r2SCAN+rVV10 run on Bi₁₇RhMg₁₈CaNa₁₇ [Cm] finished: theoretical density = 4.96 g/cm3, energy relative to competing phases = 44 meV atom⁻¹, crystal binding energy relative to isolated atoms = 2.40 eV/atom, density of states at the Fermi energy = 0.04 per eV per atom
r2SCAN+U+rVV10 run on (VO)₂(SO₄)₂·H₂O [P1̄] finished: calculated minimum direct energy gap = 1.96 eV
DFT (PBEsol) run on AlMnSi [P4/nmm] finished: average volume per atom = 12 Å3/atom
r2SCAN (on a learned potential's structures, which DFT didn't relax again where its forces were small, with any size correction from that potential's own relaxations) run on orthorhombic Gd₂Si₂O₇ [Pnma], ion: Cu, by: interstitial, directions: 1 finished: migration energy E_m of Cu_i along the easiest route = 1.60 eV
r2SCAN+rVV10 run on AlAgBr₄ [I4̄] finished: shear modulus = 5 GPa, E = 13 GPa
r2SCAN+rVV10 run on Y₂CaTe₄ [R3̄m], neutral vacant Y site, Y-rich regime finished: E_f = 6.5 eV
DFT (r2SCAN) run on AlMg₂LiO₄ [Cmmm] finished: average volume per atom = 9 Å3/atom
PET-OMat run on Sn₆Ni₇Zr₆ [C222], temperature: 1200 finished: difference between the highest and lowest coefficients of linear thermal expansion along the lattice axes over 300–1200 K, from molecular dynamics with a universal machine-learning interatomic potential = 0.1 ppm/°C
DFT (r2SCAN) run on Ru₄Nd₃CaO₁₂ [Pm], (001) surface plane finished: surface formation energy = 1.5 J/m2
DFT (r2SCAN) run on Pb2ZrO6 [P42/mnm], (211) surface (remark: perhaps lowered by a distortion) finished: surface formation energy = 1.1 J/m2
HSE06+D3 run on SnCd₂S₄ [I4̄] finished: E_form = -0.6 eV/atom
hybrid DFT (HSE06) run on α-LaS₂ [P2₁/c] finished: calculated band gap = 1.3 eV